Calculated properties

Crystal; Symmetry; System; Theory; Remark; E_seg per Pd atom (bulk → relaxed cleavage surface, negative values weaken cohesion) [eV]; Relaxed (W_sep − W_sep,pure)/W_sep,pure [%]
Ru; P6_3/mmc; (0001) cleavage through a layer of substitutional Pd on Ru sites, 3.95 Pd per nm² or 1 per 4 primitive cells of the plane, neutral cell, cut between atomic planes 2.13 Å apart; r2SCAN; this method missed its lab check; -0.95; -10.4